Calculated properties

When H interstitial (H_i) near the interface, o-Hf₀.₅Zr₀.₅O₂(100) on a-SiO₂ (depth of 1.4 Å in amorphous SiO₂ from interface 2, 1 O neighbor(s) in charge state +1, 1 Hf and 1 Zr neighbor(s) in charge state -1) is calculated with TASK (remark: one site in one model; shallow levels aren't counted; its depth differs with its charge), the lowest-energy charge state with the Fermi level at the valence-band maximum of orthorhombic Hf₀.₅Zr₀.₅O₂ is 1 e and the stable charge state with the Fermi level at the CBM of orthorhombic Hf₀.₅Zr₀.₅O₂ is -1 e.